rhombohedral cesium yttrium hafnium oxide CsY3Hf2O9 (space group No. 166)
functional: r2SCAN+rVV10
shear modulus G: 61 GPa
Young's modulus (Y): 158 GPa

hexagonal terbium iridium boride TbIr3B2 (space group No. 191)
functional: r2SCAN, harmonic
minimum optical phonon frequency at q = 0 (r2SCAN, imaginary given as negative): 58 cm⁻¹
largest vibrational wavenumber at the Brillouin-zone centre (r2SCAN, LO shift omitted): 637 cm⁻¹
minimum r2SCAN phonon frequency at cell-doubling zone-boundary points (negative if imaginary): 41 cm⁻¹
wavenumber of the largest imaginary mode at the r²SCAN level (written as negative, 0 if absent): 0 cm⁻¹
ω_max (r2SCAN): 725 cm⁻¹
mode-averaged phonon frequency ω_avg from the r2SCAN meta-GGA: 235 cm⁻¹

tetragonal barium hafnium oxide Ba3HfO5 (space group No. 140)
functional: r2SCAN+U ΔSCF, scaled to measurement
remark: in a strongly distorted host
est. first 4f-to-5d transition energy of Ce(III) in absorption: 2.97 eV

cubic dysprosium dititanate (Dy2Ti2O7) (space group No. 227)
functional: HSE06 hybrid DFT
remark: 4f levels left out
calculated Eg (direct): 4.51 eV
calculated Eg (with SOC): 4.49 eV

monoclinic tin vanadium oxide SnV4O12 (space group No. 5)
functional: HSE06 hybrid DFT
calculated band gap: 4.23 eV

tetragonal CsGe8Nb32Te32 (space group No. 83)
functional: r2SCAN+rVV10
largest {hkl} Wulff area fraction: 73 %
ECS flatness: 1
elongation of the Wulff shape: 8.3
E_f of a 5 nm nanoparticle: -0.539 eV/atom

cubic magnesium diarsenate (Mg2As2O7) (space group No. 227)
functional: HSEsol
formation energy per atom: -1.91 eV/atom

La12Bi3PdSe8 (space group C2/m)
functional: r2SCAN+rVV10
net magnetic moment μ: 0.00 μ_B/atom

NiPtO3 (space group P21/c)
functional: r2SCAN+U
crystal density: 9.88 g/cm^3
E_hull (compound itself excluded from the hull): 33 meV per atom

monoclinic scandium zirconium telluride ScZrTe4 (space group No. 10)
functional: r2SCAN+rVV10
formation energy per atom: -1.08 eV/atom

cubic Sc-Co-Sn compound ScCoSn (space group No. 216), elements: metals
functional: r2SCAN meta-GGA
lowest antisite pair formation energy: 2.09 eV

Ca6NiCu5As6 (space group P-62m), (11-22) surface
functional: r2SCAN meta-GGA
CH4 adsorption energy ΔE_ads in the molecular state from r2SCAN: -0.18 eV

trigonal sodium nickel platinum silicide NaNiPtSi3 (space group No. 164)
functional: r2SCAN+rVV10
crystal density: 5.71 g/cm^3
E_hull (compound itself excluded from the hull): 131 meV per atom
crystal binding energy relative to isolated atoms: 4.79 eV/atom
electronic DOS g(EF): 0.19 per eV per atom

trigonal ZnGeTeO6 (space group No. 149)
functional: r2SCAN meta-GGA
net magnetic moment μ: 0.00 μ_B/atom

monoclinic Li10BaLa4Al4SiO20 (space group No. 8), (221) slab
functional: r2SCAN meta-GGA
specific surface energy: 1.25 J m⁻²

tetragonal Nb-Rh compound NbRh (space group No. 123), (110) slab
functional: r2SCAN meta-GGA
specific surface energy: 2.62 J m⁻²

tetragonal Sc-Zr-Pd compound ScZr2Pd2 (space group No. 139), face: (1 0 1)
functional: r2SCAN meta-GGA
Wulff-averaged surface energy: 1.54 J m⁻²
ECS flatness: 1.04
elongation of the Wulff shape: 1
sphericity of the equilibrium crystal shape: 0.93
E_f of a 5 nm nanoparticle: -0.414 eV/atom
{101} Wulff area fraction: 1 %

tetragonal Ti5CN4 (space group No. 87)
functional: r2SCAN meta-GGA
formation energy per atom: -1.78 eV/atom

orthorhombic Ba10CuB5N12 (space group No. 74)
functional: r2SCAN+rVV10
crystal density: 5.00 g/cm^3
E_hull (compound itself excluded from the hull): 22 meV per atom
crystal binding energy relative to isolated atoms: 5.24 eV/atom

orthorhombic lanthanum nickel arsenide LaNi2As2 (space group No. 44)
functional: r2SCAN meta-GGA
volume: 18.0 Å³ per atom

trigonal iron tungsten sulfide FeW18S35 (space group No. 156)
functional: r2SCAN+rVV10
volume: 17.9 Å³ per atom

orthorhombic Be4Ga4SbAs3Te4 (space group No. 17), (021) slab
functional: r2SCAN+rVV10
specific surface energy: 0.71 J m⁻²

Ba10(O2)(PO4)6 (space group P-3)
functional: HSE06 hybrid DFT
calculated band gap: 4.10 eV

hexagonal antiperovskite Ba3SbN (space group No. 194)
functional: HSE06 hybrid DFT
calculated Eg (direct): 1.48 eV
calculated Eg (with SOC): 1.34 eV